DFT results

clean m-HfO2(-111), surface Hf atom (bonded to 6 O, and to O of the adsorbate; 1.0 Å below the adsorbate-free surface's top heavy atom; one of 2 alike) beside intact adsorbed acetylacetone (enol), surface concentration Γ = 0.76 nm⁻² | PBEsol ΔSCF on r2SCAN+rVV10 geometries (remark: its lab check passed, but had no case like this; at best metastable, as a reacted form is lower; less sure for a transition metal in a compound) | E_B(Hf 4f7/2) − E_B(substrate Hf 4f7/2) 0.04 eV